Computed values

Compound & Symmetry & System & Functional & Calculated electronic band gap [eV] \\
\hline
ordered Cs$_{0.25}$Rb$_{0.25}$K$_{0.5}$CaAs & I4mm, tetragonal & - & vdW-DF2 & 1.14 \\
Ir3AgCu4 & Cm & - & HSE06 & 0.00 \\
MgCdPbSnTe$_4$ & P2/m, monoclinic & - & AM05 & 0.00 \\
Lu$_2$Pb$_2$O$_7$ & Fd$\bar{3}$m, cubic & on the lattice of Lu2Ru2O7 & rSCAN & 2.03 \\